Simulation summary

Q: What does PBEsol give for tetragonal AgTl2Rb3O2S (P-4m2)?
A: The formation energy is -0.7 eV per atom.

Q: What does r²SCAN+SOC give for orthorhombic AlTi2HfN (Cmcm) (remark: doubtful: it includes the strain energy of another functional's geometry)?
A: The formation energy is -1.1 eV per atom.